Within GFN1-xTB (tight binding), neutral Ge on the Si site (site 4 of 7) in ordered Ge0.3Si0.7 (#8) (30-atom supercell) is found to have a calculated widest gap near the Fermi level of 0.382 eV and a calculated gap between filled and empty levels of 0.382 eV. Measurements on Ge0.3Si0.7 (alloy, amorphous) find an optical gap of 1.5 eV (film, hydrogenated (a-Si1-xGex:H)).

K2S (Fm-3m) was studied in PBEsol0, where its calculated widest gap near the Fermi level equals 3.917 eV and its calculated gap between filled and empty levels equals 3.917 eV.

In substituting for Si in beta-Si3N4 (P63/m) (1 in 12) was studied in GGA-PBE (remark: doubtful: the moment doesn't fit the electron count, so bands are partly filled on this k-mesh), where its calculated widest gap near the Fermi level equals 3.875 eV and its calculated gap between filled and empty levels equals 0.000 eV. As measured, undoped Si3N4 (amorphous) has a band gap of 5.0 eV (298 K).

A neutral B vacancy in Al3BN4 (Cmc21) (32-atom cell) was studied in r²SCAN, where its calculated widest gap near the Fermi level equals 2.600 eV and its calculated gap between filled and empty levels equals 0.102 eV.